Formula & Symmetry & Case & Method & Remark & Result \\
\hline
4H-SiC & P6_3mc & substitutional Be impurity at the Si site neighboring a substitutional As impurity at the Si site, 4H host, defect of charge -1 at the Si site having 4 C atoms between 1.89 and 1.90 Å away & DFT-r2SCAN & - & Bader effective charge of an individual Si atom at a distance of 3.4 Å from the defect center 2.74 e; average net Bader charge of 4 silicon atoms at a distance of 4.0 Å from the defect centre 2.74 e; Bader effective charge of an individual Si atom at a distance of 4.5 Å from the defect center 2.73 e \\
F⁻-mediated Si–Si scission of SiF3-Si(SiH3)2GeH3 (a cluster representing SiGe) in aqueous medium & - & explicit solvation by 3 further H2O, 1 mol dm⁻³ etchant, by an associative mechanism & ωB97M-V/C-PCM//B3LYP-D4 & this method missed its lab check; in ωB97M-V/SMD it lies below a neighboring minimum, so is no barrier from that side & free energy of TS4 (2 hydrogen transfers) relative to the isolated reactants at 25 °C -4.6 kJ/mol \\
clean monoclinic HfO2 (-111) surface & - & reaction TaCl5 → TaCl4* + Cl* (dissociative adsorption), computational cell spanning 1.31 nm^2 & r2SCAN+rVV10 & - & ZPE correction to the activation energy relative to the adsorbed state 0.00 eV; ZPE contribution to the barrier height measured from the separated reactants 0.03 eV; ΔZPE_ads (pre-reaction state) 0.03 eV; ZPVE correction to the reaction energy from separated reactants to the product 0.03 eV \\
dissociation of adsorbed N2O into adsorbed N2 and O on Rh(111) at an EtCp precoverage of 1.9 nm⁻² & - & periodic surface cell of 1.57 square nanometres & harmonic transition-state theory on rev-vdW-DF2 & this method missed its lab check on clean surfaces' barriers; no saddle was found on the path & log10(k_1/s⁻¹), forward step, T = 200 °C 13.0; log10(k_1/s⁻¹), forward step, T = 300 °C 13.1; log10(k_1/s⁻¹), forward step, T = 400 °C 13.1; log10 of the site-normalized backward rate constant in s⁻¹ at unit coverages, 300 °C -6.7; log10 of the reactive sticking probability at 300 °C, assuming no blocking by the layer 0.0 \\
cubic Ga7AlAs8 & F-43m & substitutional Na impurity at the Al site, ordered alloy & r2SCAN with HSE06 band edges & a further charge may be stable & upper limit of the stable charge-state range 0.00 e; lowest stable charge state -2 e \\
AlN:Sn (P6₃mc) with [Sn] = 6.7×10²⁰ cm⁻³ (1.39% of Al sites) & - & neutral dopants in a periodic supercell, undoped r2SCAN lattice parameters, without SOC & DFT-r2SCAN & not checked against measurements & E_V(doped) − E_V(undoped) with the host cores aligned -0.007 eV; VBM spectral weight 95 %; Sn contribution to the valence band maximum 0.7 %; spin splitting at the top of the valence band (E_minority − E_majority) 0.022 eV \\
rhombohedral LaAlO3 & R-3c & substitutional In impurity at the Al site, dopant-favourable growth limit, (Δμ_In, Δμ_Al) = (-0.02, -4.11) eV with respect to the elements & r2SCAN with HSE06 band edges & not checked against measurements & formation energy at the VBM for charge state 0 1.45 eV; defect formation energy with E_F halfway between the VBM and CBM 1.45 eV \\
silylated SiO2 (α-cristobalite, (101) face) with 2.4 –OSi(CH₃)₃ and 2.4 residual OH per nm² & - & C atom (in a molecule with no bond to the surface; bonded to N and 2 C; C-N 1.37 Å, C-C 1.40 to 1.41 Å) of intact adsorbed benzotriazole, surface coverage 0.61 nm⁻² & PBEsol ΔSCF on r2SCAN+rVV10 geometries & its lab check passed, but had no case like this; one of several forms of this termination & binding energy E_b of the carbon 1s level with respect to the vacuum level of the surface without adsorbates (calibrated to one measured line) 290.59 eV \\
monoclinic ZrO2 & - & substitutional Cl impurity at the O site neighboring a substitutional Ca impurity at the Zr site, charge 0, spin 1/2, on the O site with 3 Zr at a mean 2.09 Å, about C1 symmetry, nucleus: O with 2 Zr at 2.13 to 2.22 Å, 1 Ca at 2.31 Å, 1 Cl at 2.43 Å and 1 O at 2.44 Å, with the most spin & DFT-HSE06 & this charge is never the stable one & p-orbital spin population in the atom's PAW sphere 0.627 electrons \\
the gas-phase dissociation IrCp(vtms)⁺ → Ir(vtms) + Cp⁺ & - & vtms: vinyltrimethylsilane & ωB97M-V//ωB97X-D3(BJ) & not checked against measurements & fragmentation energy at 0 K 6.30 eV \\
tetragonal Ti2N & P4_2/mnm & V_Ti–Ar complex, Ar coordinated by 4 N and 5 Ti, vacancy formation energy included, Ar referenced to Ar gas and removed Ti to elemental Ti & PBEsol on rescaled r2SCAN geometries & not checked against measurements & E_sol (no ZPE) 8.08 eV; solution energy E_sol with r²SCAN ZPE 8.12 eV \\
reaction Co(iPr-amd)2* → Co(iPr-amd)* + iPr-amd* on Co/Si-terminated CoSi(100) precovered with 5.1 Cl per nm² & - & 1.56 nm² cell, iPr-amd: N,N'-diisopropylacetamidinate & RPBE//rev-vdW-DF2 & the surface itself rearranges; the layer rearranges into a higher form than its reference, and a lower one may exist; a lower path may have been missed; no saddle was found on the path; may be bound too weakly, as this method favours another spin & E_max of the proposed path vs. gas-phase reactant 5.25 eV \\
gas-phase dissociative ionization e⁻ + Fe(CO)3(py) → Fe(CO)2(py) + CO⁺ + 2 e⁻ & - & py: pyridine & r2SCAN-D4//ωB97X-D3(BJ) & not checked against measurements & thermochemical threshold at 0 K 15.58 eV \\
diffusion of the pair of substitutional Cu and a vacancy on Si sites along the (103)[010] symmetric tilt grain boundary in C11b WSi2 & - & - & DFT-r2SCAN & not checked against measurements & energy change on moving the defect from bulk WSi2 to the boundary (negative if energetically favourable) -2.46 eV \\
gaseous Cu(acac)(CNMe) & - & name: (acetylacetonato)(methyl isocyanide)copper & G0W0@ωB97X-D3(BJ)//ωB97X-D3(BJ) & not checked against measurements & binding energy of occupied level 19, counted from the highest, with levels of like energy grouped 17.0 eV; binding energy of occupied level 20, counted from the highest, with levels of like energy grouped 18.5 eV; binding energy of occupied level 21, counted from the highest, with levels of like energy grouped 19.2 eV; binding energy of occupied level 22, counted from the highest, with levels of like energy grouped 21.8 eV; binding energy of occupied level 23, counted from the highest, with levels of like energy grouped 23.2 eV; binding energy of occupied level 24, counted from the highest, with levels of like energy grouped 23.8 eV \\
the gas-phase abstraction Sc(Me-amd)3 + CH3 → Sc(CH3NC(CH2)NCH3)(Me-amd)2 + CH4 & - & Me-amd: N,N'-dimethylacetamidinate & transition-state theory with Eckart tunneling on PBE0-D3(BJ)//ωB97X-D3(BJ) & not checked against measurements & decadic logarithm of the reaction rate constant in cm³ per molecule per second at 100 °C in the high-pressure limit -16.3; decadic logarithm of the reaction rate constant in cm³ per molecule per second at 200 °C in the high-pressure limit -15.8; decadic logarithm of the reaction rate constant in cm³ per molecule per second at 300 °C in the high-pressure limit -15.4; decadic logarithm of the reaction rate constant in cm³ per molecule per second at 400 °C in the high-pressure limit -15.1 \\